SCAN+rVV10 gives beta-cristobalite silicon dioxide in I-42d a hole mass (harmonic mean over directions) of 3.678 m_e.
rev-vdW-DF2 predicts that Ga2Zn2O5 in P-3m1 (remark: doubtful) has a hole mass (harmonic mean over directions) of 1.293 m_e.
rVV10 gives C6H6N2O2Te in P-1 (P = 1.5 GPa) (remark: doubtful) a hole mass (harmonic mean over directions) of 1.904 m_e.
LDA gives GeClBr in C2/m (at 6 GPa) a hole mass (harmonic mean over directions) of 0.756 m_e.
rVV10 gives Mo2SSeTe2 in R3m a hole mass (harmonic mean over directions) of 1.127 m_e.
vdW-DF-C09 predicts that C3H3BrO2 in Cmc21 (P = 3 GPa) has a hole mass (harmonic mean over directions) of 3.490 m_e.
mBEEF predicts that SrAu2GeS2Se2 in P21212 has a hole mass (harmonic mean over directions) of 0.718 m_e.
PBEsol predicts that BiAs3Se6 in P21/m has a hole mass (harmonic mean over directions) of 0.503 m_e.